Calculations on Ba3SrMg [Pm-3m] with r²SCAN yield a mean Bader basin volume V_Bader of Ba of 47.2 Å^3, a mean Bader basin volume V_Bader of Sr of 56.1 Å^3 and a mean Bader basin volume V_Bader of Mg of 70.4 Å^3. Calculations on Ba2AuGa7 [P4mm] with r²SCAN yield a mean Bader basin volume V_Bader of Ba of 25.9 Å^3, a mean Bader basin volume V_Bader of Au of 27.3 Å^3 and a mean Bader basin volume V_Bader of Ga of 20.8 Å^3. With r²SCAN, we obtain for Ga2Ag4La3 [C2/m] a mean Bader basin volume V_Bader of La of 23.5 Å^3, a mean Bader basin volume V_Bader of Ag of 25.4 Å^3 and a mean Bader basin volume V_Bader of Ga of 23.4 Å^3. Calculations on GaCuBaGe2 [I-4m2] with r²SCAN yield a mean Bader basin volume V_Bader of Ba of 25.0 Å^3, a mean Bader basin volume V_Bader of Cu of 16.6 Å^3, a mean Bader basin volume V_Bader of Ga of 18.1 Å^3 and a mean Bader basin volume V_Bader of Ge of 23.0 Å^3. With r²SCAN, we obtain for AlMg3Ca2 [R-3m] a mean Bader basin volume V_Bader of Ca of 17.2 Å^3, a mean Bader basin volume V_Bader of Mg of 19.6 Å^3 and a mean Bader basin volume V_Bader of Al of 51.8 Å^3. Calculations on CoLi6Br6Cl2 [R-3m] with r2SCAN+U yield a mean Bader basin volume V_Bader of Li of 3.8 Å^3, a mean Bader basin volume V_Bader of Co of 11.5 Å^3, a mean Bader basin volume V_Bader of Br of 35.1 Å^3 and a mean Bader basin volume V_Bader of Cl of 32.6 Å^3. With r²SCAN, we obtain for ordered Cs1.5Rb0.5CdH4 [P-3m1] a mean Bader basin volume V_Bader of Cs of 42.2 Å^3, a mean Bader basin volume V_Bader of Rb of 28.4 Å^3, a mean Bader basin volume V_Bader of Cd of 26.5 Å^3 and a mean Bader basin volume V_Bader of H of 15.3 Å^3. Calculations on C6H11N3O3 [P21] with r2SCAN+rVV10 yield a mean Bader basin volume V_Bader of C of 7.7 Å^3, a mean Bader basin volume V_Bader of H of 5.2 Å^3, a mean Bader basin volume V_Bader of O of 17.2 Å^3 and a mean Bader basin volume V_Bader of N of 13.2 Å^3.